Calculated properties

Formula  Symmetry  System  Method  Remark  Result
Br2 Li4 O1  I4/mmm  +2.25% uniaxial deformation along [110]  PBEsol+D3  -  energy difference ΔE with respect to the unstrained lattice 1.587 meV atom⁻¹; uniaxial stress (+ tensile, − compressive) 1.580 GPa
ScAlO3  P21/m  -  TASK  doubtful  hole effective mass mh* harmonically averaged over directions 2.377 m_e
Au2 Sb1 Tl1  R-3m  -  PET-OMAD-S (machine-learned potential)  -  elastic stiffness c44 19.62 GPa; VRH Poisson's ratio 0.434; longitudinal wave velocity of the polycrystalline aggregate 2.369 km/s; isotropic aggregate VS 0.810 km/s; Debye temperature derived from elastic moduli 96.00 K
Mo2Ir  I4/mmm  -  vdW-DF2  -  calculated bandgap 0.00 eV